DFT results

With r2SCAN, we obtain for the (121) surface of inverse spinel nickel gallate [Imma, no. 74] a γ_surf of 1.65 J m-2.